Computed values

crystal  system  method  remark  ejection angle from the surface normal as the HfCl2O clears the surface [deg]  in-plane centre-of-mass kinetic energy of the HfCl2O group as it comes free [eV]  internal kinetic energy E_kin,int of HfCl2O on clearing the surface [eV]  kinetic energy of the substrate when the HfCl2O group clears the surface [eV]  maximum atomic displacement in the slab as the HfCl2O clears the surface [Å]
reconstructed clean monoclinic HfO2(001) in which each replaced O then gave way to 2 Cl, at 2.8 per nm²  recoil ejection of HfCl from the surface, kick along the outward normal to the group HfCl as a whole with ligands that it shared with its neighbours, which has 4 Hf-O, 1 Hf-Cl and 1 Cl-Hf bonds to the surface and whose Hf lies 3.39 Å below the highest atom, 1.06 nm² cell at 0 K, one trajectory after a recoil of 17.78 eV  r2SCAN molecular dynamics  may be off, as the trajectory didn't conserve energy well  20  0.34  1.38  3.08  1.47